rhombohedral YCuAl2 (R-3m), (01-12) surface plane | r2SCAN meta-GGA | r²SCAN adsorption energy E_ads of molecularly adsorbed CH4: -0.33 eV
monoclinic Tl2Zr3S6 (C2/m) | r2SCAN meta-GGA | D_calc: 5.36 g/cc | ΔE vs. competing phases: 14 meV atom⁻¹ | E_coh: 5.02 eV atom⁻¹ | D(EF): 0.38 per eV per atom
monoclinic Y2Hf2N3 (C2/m) | r2SCAN meta-GGA | D_calc: 9.03 g/cc | ΔE vs. competing phases: 45 meV atom⁻¹ | E_coh: 6.72 eV atom⁻¹ | D(EF): 0.29 per eV per atom
orthorhombic LaCu (Pnma) | r2SCAN meta-GGA | D_calc: 6.83 g/cc | ΔE vs. competing phases: -9 meV atom⁻¹ | E_coh: 4.08 eV atom⁻¹ | D(EF): 0.55 per eV per atom